Computed values

With r2SCAN, we obtain for Y2Ni3Ge (space group R-3m) a ⟨V$_{Bader}$⟩(Y) of 14.7 Å^3, a ⟨V$_{Bader}$⟩(Ni) of 15.9 Å^3 and a ⟨V$_{Bader}$⟩(Ge) of 18.5 Å^3.
Calculations on TiMnGaC (space group P$\bar{3}$m1) with r2SCAN yield a ⟨V$_{Bader}$⟩(Ti) of 9.4 Å^3, a ⟨V$_{Bader}$⟩(Mn) of 10.3 Å^3, a ⟨V$_{Bader}$⟩(Ga) of 19.2 Å^3 and a ⟨V$_{Bader}$⟩(C) of 11.3 Å^3.
With r2SCAN+rVV10, we obtain for C4H12AlN (space group P21/c) a ⟨V$_{Bader}$⟩(N) of 12.4 Å^3, a ⟨V$_{Bader}$⟩(H) of 8.5 Å^3, a ⟨V$_{Bader}$⟩(Al) of 5.5 Å^3 and a ⟨V$_{Bader}$⟩(C) of 8.9 Å^3.
Calculations on Sc$_2$Zn$_3$Al$_3$ (space group Amm2) with r2SCAN yield a ⟨V$_{Bader}$⟩(Sc) of 11.6 Å^3, a ⟨V$_{Bader}$⟩(Zn) of 18.6 Å^3 and a ⟨V$_{Bader}$⟩(Al) of 17.9 Å^3.
With r2SCAN, we obtain for Y$_6$P$_3$SeS$_2$ (space group C2/m) a ⟨V$_{Bader}$⟩(Y) of 15.3 Å^3, a ⟨V$_{Bader}$⟩(P) of 30.1 Å^3, a ⟨V$_{Bader}$⟩(Se) of 31.1 Å^3 and a ⟨V$_{Bader}$⟩(S) of 28.7 Å^3.
Calculations on CuSnP (space group P$\bar{6}$m2) with r2SCAN yield a ⟨V$_{Bader}$⟩(Cu) of 13.7 Å^3, a ⟨V$_{Bader}$⟩(Sn) of 22.6 Å^3 and a ⟨V$_{Bader}$⟩(P) of 20.5 Å^3.
With r2SCAN, we obtain for Y$_2$CuTiS$_5$ (space group Cmc2$_1$) a ⟨V$_{Bader}$⟩(Y) of 14.4 Å^3, a ⟨V$_{Bader}$⟩(Cu) of 11.9 Å^3, a ⟨V$_{Bader}$⟩(Ti) of 9.9 Å^3 and a ⟨V$_{Bader}$⟩(S) of 23.6 Å^3.
Calculations on AgCuF$_4$ (space group C2/c) with r2SCAN+U yield a ⟨V$_{Bader}$⟩(Ag) of 14.4 Å^3, a ⟨V$_{Bader}$⟩(Cu) of 9.4 Å^3 and a ⟨V$_{Bader}$⟩(F) of 12.3 Å^3.
Calculations on YPdCuGa$_2$ (space group I$\bar{4}$m2) with r2SCAN yield a ⟨V$_{Bader}$⟩(Y) of 16.2 Å^3, a ⟨V$_{Bader}$⟩(Pd) of 20.9 Å^3, a ⟨V$_{Bader}$⟩(Cu) of 15.7 Å^3 and a ⟨V$_{Bader}$⟩(Ga) of 17.7 Å^3.
With r2SCAN, we obtain for CuAuS$_4$ (space group P2/c) a ⟨V$_{Bader}$⟩(Cu) of 13.1 Å^3, a ⟨V$_{Bader}$⟩(Au) of 20.6 Å^3 and a ⟨V$_{Bader}$⟩(S) of 20.1 Å^3.
Calculations on BaCuTaSe$_4$ (space group P2$_1$/m) with r2SCAN+rVV10 yield a ⟨V$_{Bader}$⟩(Ba) of 29.1 Å^3, a ⟨V$_{Bader}$⟩(Cu) of 14.4 Å^3, a ⟨V$_{Bader}$⟩(Ta) of 15.3 Å^3 and a ⟨V$_{Bader}$⟩(Se) of 33.4 Å^3.
With r2SCAN+rVV10, we obtain for TlPrIn2I6 (space group R3) a ⟨V$_{Bader}$⟩(Tl) of 33.6 Å^3, a ⟨V$_{Bader}$⟩(Pr) of 22.0 Å^3, a ⟨V$_{Bader}$⟩(In) of 33.4 Å^3 and a ⟨V$_{Bader}$⟩(I) of 52.9 Å^3.
With r2SCAN+rVV10, we obtain for CsTlPbS2 (space group C2/m) a ⟨V$_{Bader}$⟩(Cs) of 37.8 Å^3, a ⟨V$_{Bader}$⟩(Tl) of 32.7 Å^3, a ⟨V$_{Bader}$⟩(Pb) of 29.8 Å^3 and a ⟨V$_{Bader}$⟩(S) of 33.3 Å^3.
With r2SCAN+rVV10, we obtain for CoSe (space group Pmmn) a ⟨V$_{Bader}$⟩(Co) of 12.2 Å^3 and a ⟨V$_{Bader}$⟩(Se) of 26.0 Å^3.
Calculations on HfNbMn$_4$ (space group P$\bar{3}$m1) with r2SCAN yield a ⟨V$_{Bader}$⟩(Hf) of 15.2 Å^3, a ⟨V$_{Bader}$⟩(Nb) of 17.0 Å^3 and a ⟨V$_{Bader}$⟩(Mn) of 14.8 Å^3.
With r2SCAN, we obtain for AuSe (space group C2/c) a ⟨V$_{Bader}$⟩(Au) of 23.3 Å^3 and a ⟨V$_{Bader}$⟩(Se) of 22.4 Å^3.
With r2SCAN, we obtain for Fe$_3$Ir$_5$ (space group Cmmm) a ⟨V$_{Bader}$⟩(Fe) of 9.3 Å^3 and a ⟨V$_{Bader}$⟩(Ir) of 16.1 Å^3.
With r2SCAN, we obtain for Ce$_2$(CN$_2$)N$_2$ (space group P$\bar{3}$m1) a ⟨V$_{Bader}$⟩(Ce) of 17.1 Å^3, a ⟨V$_{Bader}$⟩(C) of 8.1 Å^3 and a ⟨V$_{Bader}$⟩(N) of 15.8 Å^3.
With r2SCAN, we obtain for TiNiRuIr (space group Pmmm) a ⟨V$_{Bader}$⟩(Ti) of 8.5 Å^3, a ⟨V$_{Bader}$⟩(Ni) of 11.3 Å^3, a ⟨V$_{Bader}$⟩(Ru) of 15.3 Å^3 and a ⟨V$_{Bader}$⟩(Ir) of 17.8 Å^3.
With r2SCAN, we obtain for Mg12ZnGa3 (space group P4/mmm) a ⟨V$_{Bader}$⟩(Mg) of 10.0 Å^3, a ⟨V$_{Bader}$⟩(Zn) of 40.6 Å^3 and a ⟨V$_{Bader}$⟩(Ga) of 50.8 Å^3.
Calculations on HfZrSi2 (space group P21/m) with r2SCAN yield a ⟨V$_{Bader}$⟩(Hf) of 14.9 Å^3, a ⟨V$_{Bader}$⟩(Zr) of 14.7 Å^3 and a ⟨V$_{Bader}$⟩(Si) of 19.8 Å^3.
Calculations on Sb3PoBr7 (space group Cm) with r2SCAN+rVV10 yield a ⟨V$_{Bader}$⟩(Sb) of 22.6 Å^3, a ⟨V$_{Bader}$⟩(Po) of 40.2 Å^3 and a ⟨V$_{Bader}$⟩(Br) of 38.0 Å^3.
With r2SCAN+rVV10, we obtain for SrCaAgBi (space group F-43m) a ⟨V$_{Bader}$⟩(Sr) of 20.2 Å^3, a ⟨V$_{Bader}$⟩(Ca) of 16.0 Å^3, a ⟨V$_{Bader}$⟩(Ag) of 34.9 Å^3 and a ⟨V$_{Bader}$⟩(Bi) of 47.0 Å^3.
Calculations on Sr$_2$Mg$_{15}$In$_2$ (space group R$\bar{3}$m) with r2SCAN yield a ⟨V$_{Bader}$⟩(Sr) of 23.5 Å^3, a ⟨V$_{Bader}$⟩(Mg) of 16.3 Å^3 and a ⟨V$_{Bader}$⟩(In) of 42.7 Å^3.
Calculations on Fe$_5$P$_6$TeO$_{24}$ (space group P1) with r2SCAN+U yield a ⟨V$_{Bader}$⟩(Fe) of 8.9 Å^3, a ⟨V$_{Bader}$⟩(P) of 2.8 Å^3, a ⟨V$_{Bader}$⟩(Te) of 12.2 Å^3 and a ⟨V$_{Bader}$⟩(O) of 15.2 Å^3.
With r2SCAN, we obtain for Sc12Cu6In (space group Im-3) a ⟨V$_{Bader}$⟩(Sc) of 14.8 Å^3, a ⟨V$_{Bader}$⟩(Cu) of 25.6 Å^3 and a ⟨V$_{Bader}$⟩(In) of 43.1 Å^3.
With r2SCAN+rVV10, we obtain for LaZrSe3 (space group Cmcm) a ⟨V$_{Bader}$⟩(La) of 21.4 Å^3, a ⟨V$_{Bader}$⟩(Zr) of 14.3 Å^3 and a ⟨V$_{Bader}$⟩(Se) of 29.7 Å^3.
With r2SCAN, we obtain for Cs3KMg2F9 (space group P-3m1) a ⟨V$_{Bader}$⟩(Cs) of 31.1 Å^3, a ⟨V$_{Bader}$⟩(K) of 17.2 Å^3, a ⟨V$_{Bader}$⟩(Mg) of 4.6 Å^3 and a ⟨V$_{Bader}$⟩(F) of 14.9 Å^3.
With r2SCAN, we obtain for IrPTe (space group P2$_1$3) a ⟨V$_{Bader}$⟩(Ir) of 18.4 Å^3, a ⟨V$_{Bader}$⟩(P) of 15.9 Å^3 and a ⟨V$_{Bader}$⟩(Te) of 21.4 Å^3.
With r2SCAN, we obtain for CsHgRhF$_6$ (space group P312) a ⟨V$_{Bader}$⟩(Cs) of 37.5 Å^3, a ⟨V$_{Bader}$⟩(Hg) of 20.2 Å^3, a ⟨V$_{Bader}$⟩(Rh) of 12.0 Å^3 and a ⟨V$_{Bader}$⟩(F) of 15.9 Å^3.
Calculations on MnPtAu$_2$ (space group P4/mmm) with r2SCAN yield a ⟨V$_{Bader}$⟩(Mn) of 10.6 Å^3, a ⟨V$_{Bader}$⟩(Pt) of 18.5 Å^3 and a ⟨V$_{Bader}$⟩(Au) of 17.9 Å^3.
With r2SCAN, we obtain for tetragonal CFeInMn$_2$ (space group P4/mmm, #123) a ⟨V$_{Bader}$⟩(Mn) of 11.4 Å^3, a ⟨V$_{Bader}$⟩(Fe) of 12.1 Å^3, a ⟨V$_{Bader}$⟩(In) of 19.8 Å^3 and a ⟨V$_{Bader}$⟩(C) of 10.7 Å^3.